| Formula | Space group | System | Theory | Remark | Result | expt. |
|---|---|---|---|---|---|---|
| tetragonal Ti₅Zn₂Al | I4/mmm | - | PET-MAD-S 1.6 (machine-learned potential) | without LO-TO splitting | highest optical phonon frequency at Γ 299 cm^-1 | - |
| trigonal Na₂TiF₆ | P-31m | neutral Ti on the Na site, pure-element reservoirs, 27-atom supercell | r²SCAN+D3(BJ) | doubtful: the run may have ended in a false, metastable or unconverged electronic or spin state | E_form 0.74 eV | - |
| monoclinic ordered In₀.₂₅Ga₀.₇₅Se₀.₇₅S₀.₂₅ | Pm | freestanding sheet, 1 ML | TASK | doubtful | valence band maximum below the vacuum level 6.25 eV | - |
| orthorhombic K₃H₂F | Immm | - | HISS | - | calculated band gap 5.36 eV | - |
| Pd2Si | Fm-3m | (110) surface, 12.0 Å film | vdW-DF3-opt2 | - | work function 5.06 eV | Pd2Si (P-62m): work function = 5.1 eV (approximate mid-value of reported values) |
| hexagonal Co₂AsTe₂ | P6₃/mmc | - | vdW-DF3-opt2 | - | DOS near EF (about ±0.2 eV) 0.516 states/eV per atom | - |
| triclinic La₄InCl₅ | P-1 | - | hybrid DFT (HSE06) | - | DOS near EF (about ±0.4 eV) 0.373 states/eV per atom | - |
| cubic Nb₆CuPb | Pm-3 | - | rVV10 | - | DOS near EF (about ±0.4 eV) 1.321 states/eV per atom; ΔE_mix vs. Pm-3n Nb₃Cu and Pm-3n Nb₃Pb 64.49 meV atom⁻¹ | - |
| tetragonal AgCuSn | I4/mmm | - | DFT (PBEsol) | - | bulk modulus 90 GPa | - |
| orthorhombic ordered MnSi₀.₅Ge₁.₅ | Amm2 | - | DFT (PBEsol) | not the ground state | mean atomic volume 12.9 Å^3/atom | - |
| rhombohedral Y₂CBr₂ | R-3m | freestanding sheet, number of layers: 2 | r²SCAN+D3(BJ) | - | CBM effective mass 0.37 m₀ | - |
| TiRh3 | Pm-3m | Re substituting for Ti, 12.5% Re | mTASK | - | DOS near EF (about ±0.4 eV) 0.628 states/eV per atom | - |
| rhombohedral ordered Sn₀.₅Ge₀.₅Se₀.₅Te₀.₅ | R3m | (11-20) facet, 4.2 Å thick film | HSE06@PBE | - | electron affinity (EA) 3.69 eV | - |
| tetragonal Hf₂TaAu | P4/mmm | Mn on the Ta site, site fraction 1/8 | r²SCAN+rVV10 | - | DOS near EF (about ±0.4 eV) 0.876 states/eV per atom | - |
| trigonal HfNiAuAl | P-3m1 | Ta on the Hf site, site fraction 1/8 | HSE12s | - | DOS near EF (about ±0.4 eV) 0.348 states/eV per atom | - |
| rhombohedral Y₂PtAl₆Ge₄ | R-3m | Zn on the Ge site (7-fold site), site fraction 1/16 | DFT (PBEsol) | doubtful | DOS near EF (about ±0.4 eV) 0.246 states/eV per atom | - |
| cubic Ca₂PtAu | Fm-3m | Y on the Ca site, site fraction 1/16 | hybrid DFT (HSE06) | - | DOS near EF (about ±0.4 eV) 0.411 states/eV per atom | - |
| monoclinic ordered La₂Br₂.₅Cl₀.₅ | C2/m | (010) facet, 4.0 Å thick film | TM | - | calculated lowest direct band-gap energy E_dir 0.339 eV | - |
| Au3Ag | I4/mmm | (100) surface, 8.1 Å film | hybrid DFT (HSE06) | - | calculated band gap 0.00 eV | - |
| GaNbO4 | P2/c | - | B3PW91 | - | calculated band gap 5.05 eV | - |
| Fe₃PtNi₂ | - | (110)-oriented slab, approximately 7 Å thick, indexed in the ordered unit cell, with Ru on the outermost Fe sites | hybrid DFT (HSE06) | - | calculated band gap 0.00 eV | - |
| Sc6MnBi2 | P-62m | - | PBEsol+DMFT | - | largest screened d-shell local moment in the paramagnetic phase 0.288 μ_B; largest instantaneous d-electron local moment 2.165 μ_B | - |
| orthorhombic Si₃C | Cmcm | - | hybrid DFT (HSE06) | - | DOS near EF (about ±0.4 eV) 0.048 states/eV per atom | - |
| TaV3B4 | Cm | - | PET-MAD-S 1.6 (machine-learned potential) | - | mean atomic volume 9.6 Å^3/atom | - |